We ran r2SCAN+rVV10 on N2O on unpassivated AlN(10-10) (adsorbed without dissociation, 1.08/nm²) (remark: not checked against measurements) and found that its adsorption energy (negative if bound) is -1.77 eV.
When antipolar o-Hf0.75Zr0.25O2 (Pbca) with 12.5% Al cation substitution compensated by 3.12% vacancies on the O sublattice (cell and ions relaxed to zero stress, single Hf21Zr7Al4O62 SQS cell) is calculated with r2SCAN+rVV10, the average QTAIM atomic charge of Al is 2.59 e, the average QTAIM atomic charge of Hf is 2.72 e, the average QTAIM atomic charge of Zr is 2.69 e and the average QTAIM atomic charge of O is -1.39 e.
We ran HSE06 on r2SCAN geometries on an O atom (bonded to 4 In; to 3 In and 1 Ga without the defect; 3.62 Å from the defect) at an O vacancy holding one H (charge +1; as H on metal; the missing O was bonded to 3 In; nearest metals In at 2.2 Å, In at 2.5 Å, In at 2.6 Å, In at 2.8 Å and Ga at 3.0 Å) in a-InGaO (In:Ga = 3:1) (remark: such values missed their lab check; a learned potential made the glass) and found that its NQCC C_Q for ¹⁷O is -2.34 MHz.
When AgGaP2S6 (monolayer, CuInP2S6-type) (structural relaxation initialized in a polar state) is calculated with GGA-PBEsol (remark: the same calculation in r2SCAN+rVV10 missed its lab check; it has no polar well), the height of the mobile cation above the mid-plane of the layer is 0.001 Å.
When one impact of a neutral 25 eV Ar atom on initially bare W(110) after adding 14.2 O per nm² (normal impact, aimed 0.1 Å from the top W atom, perpendicular distances of the path 1.59 Å to O 1.2 Å above the top and 1.61 Å to O 1.2 Å above the top, slab temperature 0 K, depth zero at the host's highest atom, positive into the slab, negative above) is calculated with r2SCAN molecular dynamics (remark: one trajectory, not a mean), the kinetic energy of the impinging particle at a simulation time of 1.2 fs is 25.03 eV, the kinetic energy of the impinging particle at a simulation time of 7.1 fs is 24.88 eV, the kinetic energy of the impinging particle at a simulation time of 13 fs is 23.67 eV, the kinetic energy of the impinging particle at a simulation time of 19.1 fs is 18.86 eV, the kinetic energy of the impinging particle at a simulation time of 27.2 fs is 5.63 eV and the kinetic energy of the impinging particle at a simulation time of 30.4 fs is 0.73 eV.
When an O atom (bonded to 1 In, 1 Ga and 2 Zn; 3.71 Å from the defect) at interstitial H (charge +1; as a hydroxyl; nearest metals In at 2.6 Å, In at 2.7 Å, In at 2.8 Å, In at 2.9 Å and Ga at 3.1 Å) in amorphous In-Ga-Zn oxide (In:Ga:Zn = 4:2:3) is calculated with r²SCAN (remark: such values missed their lab check; a learned potential made the glass), the NQCC C_Q for ¹⁷O is -2.44 MHz and the quadrupolar asymmetry parameter ηQ is 0.27.
We ran HSE06-D3(BJ)//r2SCAN+rVV10 on the etch step HBr(g) → Br (on 1 Al) + H (on 1 O), with the surface's O-Al and O-Al formed (HBr splitting its H-Br bond, starting over Al and O) on bare α-Al2O3(0001) (1.37 nm² cell) (remark: not checked against measurements) and found that its E(product) − E(separated reactants) is -2.23 eV and its ΔE of the same dissociation (separated reactants → most stable product found, not necessarily bonded as written) is -2.31 eV.
When the reaction Ni(CH2CHCH2)(Cp)* → Ni(CH2CCH2)(Cp)* + H* on Si-terminated NiSi2(111) precovered with 7.8 Cl per nm² (1.15 nm² cell) is calculated with harmonic transition-state theory on r2SCAN+rVV10//rev-vdW-DF2 (remark: the same calculation in rev-vdW-DF2 missed its lab check on clean surfaces' barriers; the surface itself rearranges; the layer rearranges into a higher form than its reference, and a lower one may exist; may be too fast, as any rise to the separated fragments isn't counted), the log10 of the rate constant of the forward reaction in s⁻¹ at 200 °C is -18.8, the log10 of the rate constant of the forward reaction in s⁻¹ at 300 °C is -13.5, the log10 of the rate constant of the forward reaction in s⁻¹ at 400 °C is -9.7 and the log₁₀ of the reaction probability per gas-surface collision at 300 °C, without blocking by the layer is -24.5.
We ran HSE06-D3(BJ)//r2SCAN+rVV10 with a CCSD(T) cluster correction on the etch step (*N)2(*NH)SiF + HF(g) → (*N)(*NH)SiF2 + *NH (HF breaking the Si-N back bond (to *N)) on (0001) face of beta-Si3N4 bearing 6.0 fluorine atoms and 6.0 NH groups per square nanometer (in-plane cell area of 1.50 nm²) (remark: r2SCAN+rVV10 missed its lab check on barriers) and found that its forward barrier from the adsorbed state is 1.29 eV and its TS energy relative to isolated reactants is 1.16 eV.
We ran transition-state theory on rev-vdW-DF2//r2SCAN+rVV10 on the reaction AlMe2(OiPr) → AlMe(OiPr)* + Me* (dissociative adsorption) on adsorbate-free amorphous InGaZnO4 (simulation cell of area 1.16 nm²) (remark: r2SCAN+rVV10 missed its lab check on barriers; a lower path may exist; one patch of a glass that a learned potential made) and found that its base-10 logarithm of the forward reaction rate constant (s⁻¹) from the adsorbed complex at 100 °C is 5.4, its base-10 logarithm of the forward reaction rate constant (s⁻¹) from the adsorbed complex at 200 °C is 6.8, its base-10 logarithm of the forward reaction rate constant (s⁻¹) from the adsorbed complex at 300 °C is 7.7 and its base-10 logarithm of the forward reaction rate constant (s⁻¹) from the adsorbed complex at 400 °C is 8.3.
We ran HSE06 on r2SCAN geometries on an O atom (bonded to 1 In and 2 Ga; 3.20 Å from the defect) at an O vacancy holding two H (charge 0; as two H on metals; the missing O was bonded to 3 Ga; nearest metals Ga at 2.1 Å, Ga at 2.3 Å, Ga at 2.9 Å, Zn at 3.0 Å and Ga at 3.2 Å) in amorphous oxide with a metal composition of In:Ga:Zn = 1:4:1 (remark: such values missed their lab check; a learned potential made the glass; includes a lasting rearrangement of the glass) and found that its NQCC C_Q for ¹⁷O is 6.13 MHz.
When InAs (space group F-43m) (in shear on (110) along [001], other stresses relaxed) is calculated with r²SCAN, the small-strain shear modulus is 39 GPa.